Calculated properties

At the r2SCAN with a full core hole level, an O atom (neighbours Ga at 1.82 Å (which has 4 O), In at 2.13 Å (6 O), In at 2.28 Å (6 O)) in amorphous In-Ga oxide (In:Ga = 3:1) (defect-free, quenched sample 3, 1 eV broadening, energy scale calibrated to ZnO's measured peak) (remark: not checked against measurements; a learned potential made the glass) shows an O K-edge absorption cross section at the 1st of 3 peaks of 0.96 Mb, an O K-edge absorption cross section at the 2nd of 3 peaks of 0.91 Mb and a maximum cross-section of the 3rd of 3 peaks in the O K-edge absorption spectrum of 0.32 Mb.
At the LAK with a full core hole on r2SCAN geometries level, an O atom (neighbours In at 2.23 Å (which has 6 O), In at 2.24 Å (6 O), In at 2.25 Å (6 O)) in amorphous In2O3 (defect-free, quenched sample 4, 1 eV broadening, energy scale calibrated to ZnO's measured peak) (remark: not checked against measurements; a learned potential made the glass) shows an O K-edge absorption cross section at the 1st of 4 peaks of 1.16 Mb, an O K-edge absorption cross section at the 2nd of 4 peaks of 0.73 Mb, a maximum cross-section of the 3rd of 4 peaks in the O K-edge absorption spectrum of 0.74 Mb and a photoabsorption cross-section σ at O K-edge peak 4 of 4 of 0.36 Mb.
According to LAK with a full core hole on r2SCAN geometries, an O atom (neighbours Ga at 1.86 Å (which has 5 O), Ga at 1.87 Å (4 O), In at 2.18 Å (5 O)) in amorphous oxide with a metal composition of In:Ga:Zn = 1:3:2 (defect-free, melt-quenched sample 3, broadened by 1 eV, energy scale aligned to the experimental peak of ZnO) (remark: not checked against measurements; a learned potential made the glass) has an O K-edge absorption cross section at the 1st of 4 peaks of 0.95 Mb, an O K-edge absorption cross section at the 2nd of 4 peaks of 0.66 Mb, a maximum cross-section of the 3rd of 4 peaks in the O K-edge absorption spectrum of 0.63 Mb and a photoabsorption cross-section σ at O K-edge peak 4 of 4 of 0.37 Mb.
At the r2SCAN with a full core hole level, an O atom (neighbours Ga at 1.86 Å (which has 5 O), In at 2.08 Å (5 O), In at 2.08 Å (5 O)) in amorphous oxide with a metal composition of In:Ga:Zn = 1:2:1 (defect-free, melt-quenched sample 2, broadened by 1 eV, energy scale aligned to the experimental peak of ZnO) (remark: not checked against measurements; a learned potential made the glass) shows an O K-edge absorption cross section at the 1st of 4 peaks of 0.81 Mb, an O K-edge absorption cross section at the 2nd of 4 peaks of 0.64 Mb, a maximum cross-section of the 3rd of 4 peaks in the O K-edge absorption spectrum of 0.76 Mb and a photoabsorption cross-section σ at O K-edge peak 4 of 4 of 0.42 Mb.
According to r2SCAN with a full core hole, an O atom (of a hydroxyl; neighbours In at 2.19 Å (which has 6 O), In at 2.21 Å (6 O), In at 2.26 Å (6 O); H at 1.021 Å; 1.02 Å from the defect) at interstitial H (charge +1; as a hydroxyl; nearest metals Ga at 2.5 Å, Ga at 2.6 Å, In at 2.6 Å, In at 2.7 Å and In at 2.7 Å) in amorphous InGaZnO4 quenched at 3 K/ps (convolved with a 1 eV broadening function, energies calibrated on the observed peak of ZnO) (remark: not checked against measurements; a learned potential made the glass) has an O K-edge absorption cross section at the 1st of 2 peaks of 0.65 Mb and an O K-edge absorption cross section at the 2nd of 2 peaks of 1.43 Mb.
At the r2SCAN with half a core hole level, an O atom (of a hydroxyl; neighbours Zn at 2.13 Å (which has 5 O), In at 2.20 Å (6 O), In at 2.28 Å (5 O); H at 1.003 Å; 1.0 Å from the defect) at interstitial H (charge +1; as a hydroxyl; nearest metals Zn at 2.4 Å, In at 2.6 Å, Ga at 2.6 Å, In at 2.7 Å and In at 2.8 Å) in amorphous oxide with a metal composition of In:Ga:Zn = 10:1:1 (convolved with a 1 eV broadening function, energies calibrated on the observed peak of ZnO) (remark: not checked against measurements; a learned potential made the glass) shows an O K-edge absorption cross section at the 1st of 3 peaks of 0.90 Mb, an O K-edge absorption cross section at the 2nd of 3 peaks of 1.30 Mb and a maximum cross-section of the 3rd of 3 peaks in the O K-edge absorption spectrum of 1.45 Mb.
At the LAK with a full core hole on r2SCAN geometries level, an O atom (of a hydroxyl; neighbours Zn at 2.11 Å (which has 4 O), In at 2.28 Å (5 O), In at 2.48 Å (5 O); H at 0.982 Å; 0.98 Å from the defect) at interstitial H (charge +1; as a hydroxyl; nearest metals In at 2.5 Å, Zn at 2.7 Å, In at 2.8 Å, Ga at 2.9 Å and In at 3.1 Å) in amorphous oxide with a metal composition of In:Ga:Zn = 2:1:2 (convolved with a 1 eV broadening function, energies calibrated on the observed peak of ZnO) (remark: not checked against measurements; a learned potential made the glass) shows an O K-edge absorption cross section at the 1st of 5 peaks of 0.81 Mb, an O K-edge absorption cross section at the 2nd of 5 peaks of 1.05 Mb, a maximum cross-section of the 3rd of 5 peaks in the O K-edge absorption spectrum of 1.02 Mb, a photoabsorption cross-section σ at O K-edge peak 4 of 5 of 0.43 Mb and a photoabsorption cross-section σ at O K-edge peak 5 of 5 of 0.40 Mb.
At the r2SCAN with half a core hole level, an O atom (neighbours Ga at 1.94 Å (which has 5 O), Zn at 2.00 Å (4 O), Zn at 2.11 Å (5 O), In at 2.11 Å (5 O)) in amorphous oxide with a metal composition of In:Ga:Zn = 1:1:4 (defect-free, melt-quenched sample 1, broadened by 1 eV, energy scale aligned to the experimental peak of ZnO) (remark: not checked against measurements; a learned potential made the glass) shows an O K-edge absorption cross section at the 1st of 2 peaks of 1.07 Mb and an O K-edge absorption cross section at the 2nd of 2 peaks of 0.94 Mb.
According to r2SCAN with a full core hole, an O atom (neighbours Zn at 1.94 Å (which has 4 O), Ga at 1.98 Å (4 O), In at 2.24 Å (5 O), In at 2.32 Å (6 O); 2.32 Å from the defect) at an O vacancy (charge +2; the missing O was bonded to 2 Ga and 1 Zn; nearest metals Ga at 2.1 Å, Zn at 2.4 Å, Zn at 3.1 Å, Ga at 3.2 Å and Zn at 3.5 Å) in amorphous In-Ga-Zn oxide (In:Ga:Zn = 1:1:2) (1 eV broadening, energy scale calibrated to ZnO's measured peak) (remark: not checked against measurements; a learned potential made the glass) has an O K-edge absorption cross section at the 1st of 2 peaks of 1.56 Mb and an O K-edge absorption cross section at the 2nd of 2 peaks of 0.66 Mb.
At the LAK with a full core hole on r2SCAN geometries level, an O atom (neighbours Ga at 1.87 Å (which has 4 O), Zn at 1.98 Å (4 O), Zn at 1.99 Å (4 O), In at 2.54 Å (4 O); 3.35 Å from the defect) at an O vacancy (charge 0; the missing O was bonded to 2 In and 1 Ga; nearest metals Ga at 1.5 Å, In at 1.8 Å, In at 2.5 Å, Ga at 3.4 Å and Zn at 3.5 Å) in amorphous oxide with a metal composition of In:Ga:Zn = 3:1:2 (convolved with a 1 eV broadening function, energies calibrated on the observed peak of ZnO) (remark: not checked against measurements; a learned potential made the glass) shows an O K-edge absorption cross section at the 1st of 3 peaks of 1.09 Mb, an O K-edge absorption cross section at the 2nd of 3 peaks of 1.10 Mb and a maximum cross-section of the 3rd of 3 peaks in the O K-edge absorption spectrum of 0.36 Mb.
At the LAK with a full core hole on r2SCAN geometries level, an O atom (neighbours In at 2.13 Å (which has 6 O), In at 2.16 Å (5 O), In at 2.27 Å (5 O), In at 2.28 Å (6 O)) in amorphous oxide with a metal composition of In:Ga:Zn = 5:1:3 (defect-free, melt-quenched sample 4, broadened by 1 eV, energy scale aligned to the experimental peak of ZnO) (remark: not checked against measurements; a learned potential made the glass) shows an O K-edge absorption cross section at the 1st of 2 peaks of 1.30 Mb and an O K-edge absorption cross section at the 2nd of 2 peaks of 0.77 Mb.
According to LAK with a full core hole on r2SCAN geometries, an O atom (neighbours Ga at 1.86 Å (which has 4 O), Ga at 1.89 Å (5 O), Ga at 2.09 Å (5 O)) in non-crystalline Ga2O3 (defect-free, melt-quenched sample 3, broadened by 1 eV, energy scale aligned to the experimental peak of ZnO) (remark: not checked against measurements; a learned potential made the glass) has an O K-edge absorption cross section at the 1st of 2 peaks of 1.37 Mb and an O K-edge absorption cross section at the 2nd of 2 peaks of 0.89 Mb.
According to r2SCAN with a full core hole, an O atom (neighbours Ga at 1.84 Å (which has 4 O), In at 2.08 Å (6 O), In at 2.10 Å (5 O); 2.47 Å from the defect) at an O vacancy (charge 0; the missing O was bonded to 3 In and 1 Ga; nearest metals Ga at 1.7 Å, In at 2.0 Å, In at 2.5 Å, In at 2.7 Å and In at 3.2 Å) in non-crystalline In-Ga oxide of metal composition In:Ga = 1:1 (convolved with a 1 eV broadening function, energies calibrated on the observed peak of ZnO) (remark: not checked against measurements; a learned potential made the glass; it may ionize in a larger cell) has an O K-edge absorption cross section at the 1st of 3 peaks of 0.89 Mb, an O K-edge absorption cross section at the 2nd of 3 peaks of 0.69 Mb and a maximum cross-section of the 3rd of 3 peaks in the O K-edge absorption spectrum of 1.00 Mb.
According to r2SCAN with a full core hole, an O atom (neighbours Zn at 1.92 Å (which has 4 O), Zn at 2.02 Å (4 O), Zn at 2.07 Å (4 O), In at 2.16 Å (5 O)) in amorphous In-Zn oxide (In:Zn = 1:1) (defect-free, quenched sample 1, 1 eV broadening, energy scale calibrated to ZnO's measured peak) (remark: not checked against measurements; a learned potential made the glass) has an O K-edge absorption cross section at the 1st of 2 peaks of 1.17 Mb and an O K-edge absorption cross section at the 2nd of 2 peaks of 0.70 Mb.
At the r2SCAN with half a core hole level, an O atom (of a hydroxyl; neighbours In at 2.17 Å (which has 5 O), In at 2.24 Å (6 O), In at 2.33 Å (6 O); H at 0.977 Å; 0.98 Å from the defect) at interstitial H (charge +1; as a hydroxyl; nearest metals In at 2.5 Å, In at 2.6 Å, In at 2.8 Å, Ga at 3.1 Å and In at 3.1 Å) in amorphous oxide with a metal composition of In:Ga:Zn = 4:1:1 (convolved with a 1 eV broadening function, energies calibrated on the observed peak of ZnO) (remark: not checked against measurements; a learned potential made the glass) shows an O K-edge absorption cross section at the 1st of 2 peaks of 0.86 Mb and an O K-edge absorption cross section at the 2nd of 2 peaks of 1.35 Mb.
According to r2SCAN with a full core hole, an O atom (neighbours Zn at 1.92 Å (which has 4 O), Zn at 1.97 Å (5 O), Zn at 1.98 Å (5 O), In at 2.13 Å (6 O)) in amorphous In-Ga-Zn oxide (In:Ga:Zn = 3:1:1) (defect-free, quenched sample 3, rearranged to a lower form, 1 eV broadening, energy scale calibrated to ZnO's measured peak) (remark: not checked against measurements; a learned potential made the glass) has an O K-edge absorption cross section at the 1st of 2 peaks of 1.37 Mb and an O K-edge absorption cross section at the 2nd of 2 peaks of 0.70 Mb.
According to LAK with a full core hole on r2SCAN geometries, an O atom (of a hydroxyl; neighbours In at 2.22 Å (which has 5 O), In at 2.28 Å (6 O), In at 2.42 Å (5 O); H at 0.973 Å; 0.97 Å from the defect) at interstitial H (charge +1; as a hydroxyl; nearest metals In at 2.6 Å, In at 2.8 Å, In at 2.9 Å, In at 3.0 Å and Ga at 3.1 Å) in amorphous oxide with a metal composition of In:Ga:Zn = 2:2:1 (convolved with a 1 eV broadening function, energies calibrated on the observed peak of ZnO) (remark: not checked against measurements; a learned potential made the glass) has an O K-edge absorption cross section at the 1st of 3 peaks of 1.40 Mb, an O K-edge absorption cross section at the 2nd of 3 peaks of 0.78 Mb and a maximum cross-section of the 3rd of 3 peaks in the O K-edge absorption spectrum of 0.43 Mb.